HSE12 run on AlFrPo2 [C2/c, No. 15], (001) slab, 12.3 Å film finished: calculated E_g (direct) = 2.552 eV
GGA-PBEsol run on AgAl7 [R-3m, No. 166], neutral native Al interstitial, 32-atom cell, Ag-rich (remark: doubtful) finished: defect formation enthalpy ΔH_f = 3.4 eV
HSE06 run on CaPdCd [Pnma], neutral Pd-on-Cd antisite, 24-atom cell finished: electronic density of states near the Fermi level (within about 0.4 eV) = 0.340 states/eV per atom
AM05 run on CdNaTe2Tl [C2/m, No. 12], In dopant on a Cd site, 1 in 6 (remark: doubtful: it includes the strain energy of another functional's geometry) finished: substitution energy = 0.6 eV
r²SCAN run on AgMnZn [P4/nmm, No. 129], (100) slab, 6.9 Å film (remark: doubtful) finished: E_vac − E_F = 4.0 eV
GGA-PBEsol run on Mo3Ta2 [P4/mmm, No. 123] finished: electronic density of states near the Fermi level (within about 0.4 eV) = 0.607 states/eV per atom
GGA-PBEsol run on CsF6KSn [P3m1, No. 156] finished: G_H = 7.71 GPa, VRH Young's modulus = 20.86 GPa, maximum zone-centre vibrational frequency of the computational cell = 540.7 cm^-1, ν (Hill average) = 0.353, polycrystalline longitudinal sound velocity = 2.822 km s⁻¹
HSE06 run on GeNiV [Pnma, No. 62], (001) slab, 10.5 Å film finished: E_vac − E_F = 4.5 eV
GGA-PBEsol run on ScGaAlP3 [C222] finished: formation energy referenced to the C222 phases of Ga2AlP3 and Sc2AlP3 = 42.16 meV per atom
GGA-PBEsol run on AgBr4CuZn [P222, No. 16] finished: formation energy from the elements = -0.6 eV/atom
PET-OMAD-S (machine-learned potential) run on AsGeMgP [I212121, No. 24] finished: formation energy from the elements = -0.3 eV/atom
r²SCAN run on Co2Sc2Si [Immm, No. 71], (100) slab, 3.8 Å film finished: E_vac − E_F = 3.6 eV